crystal & symmetry & case & method & remark & result \\
\hline
hafnium titanium carbide HfTi$_2$C$_2$ & P3m1, no. 156 & - & PET-OMat-S (machine-learned potential) & - & cell volume per atom 13.4 A^3/atom \\
cadmium mercury sulfide CdHg$_3$S$_4$ & R3m, no. 160 & +0.8% axial strain in the [1$\bar{1}$00] direction & TPSS & - & computed band gap 0.00 eV \\
Ir-Co-Ni compound IrCo$_6$Ni$_5$ & Cmmm, no. 65 & +4.5% axial strain in the [001] direction & HSE06 & - & computed band gap 0.00 eV \\
Mg-La-Sn compound Mg$_3$La$_4$Sn & R$\bar{3}$m, no. 166 & - & MACE-MPA-0 (machine-learned potential) & - & lowest Γ-point phonon frequency excluding acoustic modes (imaginary reported as negative) 54.02 1/cm \\
Zn5HgS4Se2 & P3m1 & - & Stillinger-Weber (force field) & - & cell volume per atom 21.7 A^3/atom \\
PdSe2 & Pnnm & - & PBEsol+DMFT & - & largest long-lived d-shell local moment in the paramagnetic state 0.090 μB; maximum instantaneous local moment of a d shell 0.890 μB; quasi-particle mass in units of the bare band mass 1.098 \\
Pb2SnMgTe4 & R-3m & - & SevenNet-0 (machine-learned potential) & - & lowest Γ-point phonon frequency excluding acoustic modes (imaginary reported as negative) 35.68 1/cm \\
MnCrSi2 & P21 & - & r²SCAN & - & calculated density 5.691 g/cm^3; mean distance to the closest neighbouring atom 2.314 Å; unit cell dimension a 4.565 Å; b 4.567 Å; length of lattice vector c 4.566 Å; conventional unit cell angle β 90.19 ° \\
In$_7$N$_3$As$_3$Sb & Imm2, no. 44 & - & PET-OMAD-S (machine-learned potential) & - & cell volume per atom 22.7 A^3/atom \\
Pb2SnS3 & Pmmn & - & SOGGA & - & cell volume per atom 24.6 A^3/atom \\
Fe-Cu-Pd-Ni compound Fe$_6$Cu$_3$PdNi$_2$ & P4/mmm, no. 123 & -2.25% biaxial strain parallel to (001), zero out-of-plane strain & HISS & - & density of states within about 0.4 eV of the Fermi energy 0.346 states/eV per atom; spin polarization around the Fermi energy -42.78 %; maximum spin magnetic moment on a single atom 3.244 μB \\
cesium strontium hydride CsSrH$_3$ & Pm$\bar{3}$m, no. 221 & - & PET-OMat-S (machine-learned potential) & without LO-TO splitting & ω$_{max}$(Γ) 988 1/cm \\